First-principles data

## amorphous In75Si19Sn6 oxide
r2SCAN with HSE06's shift results
remark: a learned potential made the glass
theoretical optical band gap (Tauc): 2.44 eV
refractive index n at λ = 633 nm: 2.016

## amorphous Ge21Se44Te35
r2SCAN+rVV10 results
remark: a learned potential made the glass
density: 4.743 g/cm³
Young modulus: 15.0 GPa
⟨CN⟩: 2.46
mean nearest-neighbour bond distance: 2.510 Å
formation energy: -0.0719 eV per atom